First-principles data

HSE predicts that monoclinic Ba2SrCaS4 (No. 10) has a theoretical density of 3.801 g/cm³, a mean NN distance of 3.019 Å, a lattice parameter a of 7.512 Å, a b-axis length of 4.338 Å, a unit-cell parameter c of 7.540 Å and an interaxial angle β in the conventional cell of 109.4 degrees.
HSE predicts that a neutral missing hafnium atom in rhombohedral LaHf2Zn9 (No. 166) (relative to the pure elements, supercell of 36 atoms) (remark: doubtful: it includes the strain energy of another functional's geometry) has a defect formation enthalpy ΔHf of 1.93 eV.
GGA-PBEsol gives a tin-on-bismuth substitution in rhombohedral Pd3AuBi2Sb6 (No. 148) (on 1 of 8 sublattice sites) a density of states within about 0.4 eV of the Fermi energy of 0.407 states/eV per atom.
r²SCAN gives MgZnO2 (P-4m2) a cell volume per atom of 11.8 A^3/atom.